{"formula": "monoclinic HfO2", "case": "Al_Hf–Cu_i center", "xc": "HSE06", "pair binding energy ((Al_Hf-Cu_i)^••• formed from Al_Hf^× + Cu_i^•••, isolated defects minus complex) [eV]": 1.25, "pair binding energy ((Al_Hf-Cu_i)^•• formed from Al_Hf^× + Cu_i^••, isolated defects minus complex) [eV]": 1.63, "pair binding energy ((Al_Hf-Cu_i)^• formed from Al_Hf′ + Cu_i^••, isolated defects minus complex) [eV]": 1.56, "pair binding energy ((Al_Hf-Cu_i)^× formed from Al_Hf′ + Cu_i^•, isolated defects minus complex) [eV]": 1.14, "pair binding energy ((Al_Hf-Cu_i)′′ formed from Al_Hf′ + Cu_i′, isolated defects minus complex) [eV]": 0.32}